{"compound": "Cu₂LaMg", "space_group": "Fm-3m", "system": "+2.4% (111) biaxial strain", "method": "HSE12s", "density of states within about 0.2 eV of the Fermi level [states/eV per atom]": 0.758, "mean Fermi velocity [10⁵ m/s]": 4.229, "mean in-plane stress, positive in tension [GPa]": 1.217}
{"compound": "Cu₂NiW", "space_group": "P4mm", "method": "PBEsol", "formation energy [eV per atom]": 0.09}